Simulation summary

crystal	space group	case	method	remark	result
(001) CuPSe surface	Pnma	8.0 Å film	r²SCAN	-	electronic density of states near the Fermi level (within about 0.2 eV) 0.554 states/eV per atom
(010) Fe2PtNi4 surface	Cm	6.4 Å film	r2SCAN+rVV10	-	electronic density of states near the Fermi level (within about 0.2 eV) 0.773 states/eV per atom; spin polarization around the Fermi energy -63.09 %; maximum local spin moment 3.336 μB
(100) Fe3Al2 surface	Fdd2	8.6 Å film	HSE	doubtful: the cells may differ in a second way, such as a distortion that only some of them made, so their differences needn't come from the stated change	electronic density of states near the Fermi level (within about 0.2 eV) 0.299 states/eV per atom; spin polarization around the Fermi energy -5.73 %; maximum local spin moment 3.093 μB
Nb3W2Mo3	P-1	-	r²SCAN	-	electronic density of states near the Fermi level (within about 0.2 eV) 0.449 states/eV per atom
(100) cobalt distannide surface	I4/mcm	12.6 Å film	LDA	-	electronic density of states near the Fermi level (within about 0.2 eV) 0.681 states/eV per atom
(110) Mg13Mn surface	C2/m	14.2 Å film	rMS-RPBEl	not the ground state	electronic density of states near the Fermi level (within about 0.2 eV) 0.494 states/eV per atom; maximum local spin moment 3.752 μB
Co2Ni3Cu	P-3m1	(0001) surface, 12.1 Å film	GGA-PBEsol	-	electronic density of states near the Fermi level (within about 0.2 eV) 1.230 states/eV per atom; spin polarization around the Fermi energy -74.91 %; maximum local spin moment 1.716 μB
(010) Ca3Ag2Ge4 surface	C2/m	6.5 Å film	r²SCAN	-	electronic density of states near the Fermi level (within about 0.2 eV) 0.400 states/eV per atom
RuRh4Pt4	-	(100)-oriented slab, about 8 Å thick (on the ordered crystal's own axes)	HISS	-	electronic density of states near the Fermi level (within about 0.2 eV) 0.741 states/eV per atom
(100) YPt2GaGe surface	P4/nmm	4.1 Å film	HSE	-	electronic density of states near the Fermi level (within about 0.2 eV) 0.395 states/eV per atom
(11-20) Hf4ZnAlN2 surface	P-6m2	4.8 Å film	HSE	-	electronic density of states near the Fermi level (within about 0.2 eV) 0.539 states/eV per atom
(110) ZrCu2In surface	Fm-3m	4.5 Å film	r²SCAN	-	electronic density of states near the Fermi level (within about 0.2 eV) 0.692 states/eV per atom
(100) Zr2AuAl2 surface	P4/mbm	19.7 Å film	WC	-	electronic density of states near the Fermi level (within about 0.2 eV) 0.521 states/eV per atom
(11-20) La2PdAgGe2 surface	P-6m2	6.6 Å film	HISS	-	electronic density of states near the Fermi level (within about 0.2 eV) 0.598 states/eV per atom
(110) ScPd2Ga surface	Fm-3m	20.0 Å film	r²SCAN	-	electronic density of states near the Fermi level (within about 0.2 eV) 0.498 states/eV per atom
YZrHCl	R3m	(11-20) surface, 3.5 Å film	r²SCAN	-	electronic density of states near the Fermi level (within about 0.2 eV) 0.874 states/eV per atom
CeCoSb2	P4/nmm	-	r²SCAN	doubtful	electronic density of states near the Fermi level (within about 0.2 eV) 0.861 states/eV per atom; spin polarization around the Fermi energy -48.78 %; maximum local spin moment 1.351 μB
(0001) IrRh3Cu3 surface	P63/m	8.6 Å film	optB88-vdW	-	electronic density of states near the Fermi level (within about 0.2 eV) 1.188 states/eV per atom
LaAu3Al3	-	(100) film, about 9 Å thick (on the ordered crystal's own axes), with Tl for the outermost Al	r²SCAN	-	electronic density of states near the Fermi level (within about 0.2 eV) 0.553 states/eV per atom
Zr3PtPd2Al3	P-62m	(10-10) surface, 17.9 Å film	r2SCAN+SOC	-	electronic density of states near the Fermi level (within about 0.2 eV) 0.648 states/eV per atom
MgHf2In3	Cmmm	-	BEEF-vdW	-	electronic density of states near the Fermi level (within about 0.2 eV) 0.385 states/eV per atom
(100) YCo2Ga2 surface	I4/mmm	6.0 Å film	GGA-PBEsol	-	electronic density of states near the Fermi level (within about 0.2 eV) 1.098 states/eV per atom
Rh2Sn3	P63/mmc	-	r²SCAN	-	electronic density of states near the Fermi level (within about 0.2 eV) 0.357 states/eV per atom
(100) CuBiO3 surface	Pnma	6.6 Å film	r²SCAN	-	electronic density of states near the Fermi level (within about 0.2 eV) 0.524 states/eV per atom